Simulation summary

r²SCAN on HSE06 geometries run on corundum (Al₂O₃), Va_Al, charge -1, spin 1, about C1 symmetry, nucleus: Al with 6 O at 1.82 to 1.97 Å, 1.93 Å from the atom with the most spin finished: ²⁷Al C_Q = 3.05 MHz, atomic spin population (Voronoi partitioning) = -0.005 electrons
optB88-vdW//r²SCAN+rVV10 run on Mo(110) with a (2×1) overlayer of 0.5 ML O in threefold hollow sites, reaction Hf(NMe2)4 → C8H23HfN4* + H* (by C-H scission, on the surface's metal atoms; Hf(NMe2)4 = tetrakis(dimethylamido)hafnium), lateral cell area: 1.12 nm² (remark: r2SCAN+rVV10 missed its lab check on barriers; a lower path may exist; crowded by its periodic images; other bonds change too; the adsorbed molecule has a nearly broken bond) finished: reaction barrier from the adsorbed state = 0.82 eV